DFT results

With OFR2, we obtain for ScB$_3$N$_4$ (P-43m, no. 215) (P-42m ordered phase) a strong-absorption onset (α = 10 μm⁻¹) of 3.729 eV, a reflectivity at 589 nm of 20.49 %, a refractive index at 589 nm of 2.654, an optical constant k at λ = 589 nm of 0.000 and a refractive index at 193 nm of 2.466.
Calculations on Si$_3$GeC$_6$ (Cm, no. 8) (uniaxial ε_[100] = +2.4%, ε$_⊥$ = 0) with r²SCAN yield a strong-absorption onset (α = 10 μm⁻¹) of 3.776 eV, a reflectivity at 589 nm of 23.77 %, a refractive index at 589 nm of 2.903, an optical constant k at λ = 589 nm of 0.022, a refractive index at 193 nm of 3.707 and an optical constant k at λ = 193 nm of 1.743.
Calculations on Mg2PbZnSe4 (Pm) with HSE yield a strong-absorption onset (α = 10 μm⁻¹) of 2.939 eV, a reflectivity at 589 nm of 21.04 %, a refractive index at 589 nm of 2.695, an optical constant k at λ = 589 nm of 0.000, a refractive index at 193 nm of 2.046 and an optical constant k at λ = 193 nm of 1.752.
Calculations on BiOF (P3m1) with r²SCAN+D3(BJ) yield a strong-absorption onset (α = 10 μm⁻¹) of 2.883 eV, a reflectivity at 589 nm of 17.05 %, a refractive index at 589 nm of 2.407, an optical constant k at λ = 589 nm of 0.000, a refractive index at 193 nm of 1.386 and an optical constant k at λ = 193 nm of 1.389. Experimentally, BiOF (zavaritskite, P4/nmm) has a refractive index of 2.213 (at 589 nm).
Calculations on Ca2HfGeO6 (I4/m) with r²SCANh yield a strong-absorption onset (α = 10 μm⁻¹) of 6.992 eV, a reflectivity at 589 nm of 10.25 %, a refractive index at 589 nm of 1.942, an optical constant k at λ = 589 nm of 0.000, a refractive index at 193 nm of 2.459 and an optical constant k at λ = 193 nm of 0.001.
Calculations on 2H-WTe$_2$ (uniaxial ε_[11-20] = +1.5%, ε$_⊥$ = 0) with HLE17 (remark: doubtful) yield a strong-absorption onset (α = 10 μm⁻¹) of 1.196 eV.
With r²SCAN, we obtain for CdPb$_3$SSe$_3$ (Imm2, no. 44) (Imm2 configuration, 50% heteroatomic pairs) a strong-absorption onset (α = 10 μm⁻¹) of 1.852 eV, a reflectivity at 589 nm of 44.56 %, a refractive index at 589 nm of 4.835, an optical constant k at λ = 589 nm of 0.915, a refractive index at 193 nm of 0.981 and an optical constant k at λ = 193 nm of 1.668.
Calculations on LuScTa$_2$N$_4$O$_2$ (Fmm2, no. 42) with GGA-PBEsol yield a strong-absorption onset (α = 10 μm⁻¹) of 1.935 eV, a reflectivity at 589 nm of 35.55 %, a refractive index at 589 nm of 3.842, an optical constant k at λ = 589 nm of 0.632, a refractive index at 193 nm of 1.904 and an optical constant k at λ = 193 nm of 1.659.
Calculations on double perovskite Ba$_2$MgMoO$_6$ with HSE yield a strong-absorption onset (α = 10 μm⁻¹) of 4.221 eV, a reflectivity at 589 nm of 14.04 %, a refractive index at 589 nm of 2.198, an optical constant k at λ = 589 nm of 0.000, a refractive index at 193 nm of 1.263 and an optical constant k at λ = 193 nm of 0.748.
With MS0, we obtain for Ag$_2$HgSnS$_3$Se (Cm, no. 8) (remark: doubtful: so small a gap may close between the k-points) a strong-absorption onset (α = 10 μm⁻¹) of 1.595 eV, a reflectivity at 589 nm of 24.84 %, a refractive index at 589 nm of 2.741, an optical constant k at λ = 589 nm of 0.770, a refractive index at 193 nm of 2.164 and an optical constant k at λ = 193 nm of 1.575.
Calculations on SrMgO4 (C2) (+1.5% biaxial strain in the (100) plane) with r²SCAN yield a strong-absorption onset (α = 10 μm⁻¹) of 4.023 eV, a reflectivity at 589 nm of 8.730 %, a refractive index at 589 nm of 1.839, an optical constant k at λ = 589 nm of 0.000, a refractive index at 193 nm of 1.995 and an optical constant k at λ = 193 nm of 0.141.
Calculations on K2NiF4-type Ba$_2$SnO$_4$ (at p = 3 GPa) with r²SCAN yield a strong-absorption onset (α = 10 μm⁻¹) of 4.769 eV, a reflectivity at 589 nm of 11.78 %, a refractive index at 589 nm of 2.045, an optical constant k at λ = 589 nm of 0.000, a refractive index at 193 nm of 2.446 and an optical constant k at λ = 193 nm of 0.618.
Calculations on cubic SrTiO$_3$ (Pm-3m, no. 221) (+4.5% [001]/[110] shear strain) with r²SCAN yield a strong-absorption onset (α = 10 μm⁻¹) of 3.039 eV, a refractive index at 589 nm of 2.551, an optical constant k at λ = 589 nm of 0.000 and a refractive index at 193 nm of 1.633. Measurements on unstrained SrTiO3 (cubic, Pm-3m) find a refractive index of 2.4082 (at 589 nm).
Calculations on Cr$_3$AgO$_8$ (C2/m, no. 12) with TASK yield a strong-absorption onset (α = 10 μm⁻¹) of 1.325 eV, a reflectivity at 589 nm of 26.05 %, a refractive index at 589 nm of 2.500, an optical constant k at λ = 589 nm of 1.128, a refractive index at 193 nm of 1.583 and an optical constant k at λ = 193 nm of 1.150.
With HSE, we obtain for SnGeO$_2$ (Pc, no. 7) (-0.5% biaxial strain parallel to (010)) a strong-absorption onset (α = 10 μm⁻¹) of 3.650 eV, a reflectivity at 589 nm of 18.70 %, a refractive index at 589 nm of 2.524, an optical constant k at λ = 589 nm of 0.000, a refractive index at 193 nm of 1.763 and an optical constant k at λ = 193 nm of 1.300.
With evGW@r²SCAN, we obtain for Ba2AgLiTe2F2 (P-4m2) (+6.75% shear strain between [001] and [100]) a strong-absorption onset (α = 10 μm⁻¹) of 4.279 eV, a reflectivity at 589 nm of 14.91 %, a refractive index at 589 nm of 2.258, an optical constant k at λ = 589 nm of 0.000, a refractive index at 193 nm of 2.311 and an optical constant k at λ = 193 nm of 1.931.
Calculations on B$_5$H$_9$ (I4mm, no. 107) with rev-vdW-DF2 yield a strong-absorption onset (α = 10 μm⁻¹) of 6.051 eV, a reflectivity at 589 nm of 7.733 %, a refractive index at 589 nm of 1.770, an optical constant k at λ = 589 nm of 0.000, a refractive index at 193 nm of 2.387 and an optical constant k at λ = 193 nm of 0.631.
With r²SCAN, we obtain for K$_2$O (Pnma, no. 62) a strong-absorption onset (α = 10 μm⁻¹) of 4.282 eV, a reflectivity at 589 nm of 8.603 %, a refractive index at 589 nm of 1.830, an optical constant k at λ = 589 nm of 0.000, a refractive index at 193 nm of 1.332 and an optical constant k at λ = 193 nm of 0.919.
With HSE, we obtain for In$_7$N$_2$P$_5$ (I-4m2, no. 119) a strong-absorption onset (α = 10 μm⁻¹) of 2.021 eV, a reflectivity at 589 nm of 28.71 %, a refractive index at 589 nm of 3.217, a refractive index at 193 nm of 1.856 and an optical constant k at λ = 193 nm of 2.519.
With r²SCAN, we obtain for MoSbF$_6$ (R-3, no. 148) (at the lattice parameters of MoBiF$_6$) a strong-absorption onset (α = 10 μm⁻¹) of 4.512 eV, a reflectivity at 589 nm of 8.777 %, a refractive index at 589 nm of 1.842, an optical constant k at λ = 589 nm of 0.000, a refractive index at 193 nm of 1.384 and an optical constant k at λ = 193 nm of 0.656.
Calculations on CaSn$_2$S$_3$ (P-3m1, no. 164) (at p = 3 GPa) with r²SCANh+SOC yield a strong-absorption onset (α = 10 μm⁻¹) of 2.207 eV, a reflectivity at 589 nm of 37.02 %, a refractive index at 589 nm of 4.074, an optical constant k at λ = 589 nm of 0.359, a refractive index at 193 nm of 1.336 and an optical constant k at λ = 193 nm of 2.205.
Calculations on Cd$_4$ZnS$_5$ (I-4m2, no. 119) (-2.4% biaxial strain parallel to (001)) with rSCAN yield a strong-absorption onset (α = 10 μm⁻¹) of 3.200 eV, a reflectivity at 589 nm of 19.60 %, a refractive index at 589 nm of 2.565, a refractive index at 193 nm of 2.413 and an optical constant k at λ = 193 nm of 1.715.
With HSE, we obtain for In$_4$GaB$_2$P$_7$ (Imm2, no. 44) (+1% biaxial strain parallel to (010)) a strong-absorption onset (α = 10 μm⁻¹) of 2.714 eV, a reflectivity at 589 nm of 31.22 %, a refractive index at 589 nm of 3.528, an optical constant k at λ = 589 nm of 0.129, a refractive index at 193 nm of 1.856 and an optical constant k at λ = 193 nm of 2.931.
With HSE, we obtain for Sr$_2$LuSbO$_6$ (C2/m, no. 12) a strong-absorption onset (α = 10 μm⁻¹) of 6.245 eV, a reflectivity at 589 nm of 9.502 %, a refractive index at 589 nm of 1.891, an optical constant k at λ = 589 nm of 0.000, a refractive index at 193 nm of 2.434 and an optical constant k at λ = 193 nm of 0.249.